Computed values

[PBEsol at r2SCAN's lattice] 3C-carborundum (F-43m), vacancy–N complex (VC–NC), 3C polytype, charge 0, Cs symmetry, atom: the defect's N, with 3 Si as neighbours: highest single-atom vibrational wavenumber with all other atoms frozen = 694 cm-1
[DFT-r2SCAN] monoclinic zirconium oxide (P2_1/c), H–Cl complex (H_i–Cl_O), charge -1, at a 3-fold site of O, C1 symmetry, atom: the defect's H, with 2 Zr and 2 O as neighbours: highest single-atom vibrational wavenumber with all other atoms frozen = 1530 cm-1, middle principal Einstein frequency of the atom with the rest of the lattice held fixed = 1124 cm-1, ν̃_E (softest axis, all other atoms fixed) = 876 cm-1
[PBEsol at r2SCAN's lattice] BN (F-43m), N on B's site, charge 0, C3v symmetry, atom: the defect's N, with 3 N as neighbours: highest single-atom vibrational wavenumber with all other atoms frozen = 984 cm-1